a-SiO2 with a surface OH coverage of 4.1 per nm², imidazole adsorbed, surface cell area 1.45 nm²
functional: transition-state theory on ωB97M-V//r2SCAN+rVV10
remark: not checked against measurements; one patch of a glass that a learned potential made; the slab has a lower form
Arrhenius activation energy Ea,des for desorption of the intact molecule, T = 250 °C: 1.18 eV
log10 of the molecular desorption rate constant in s⁻¹ at 150 °C: 2.9
log10 of the molecular desorption rate constant in s⁻¹ at 250 °C: 5.6
log10 of the molecular desorption rate constant in s⁻¹ at 350 °C: 7.4
log10 of the molecular desorption rate constant in s⁻¹ at 450 °C: 8.7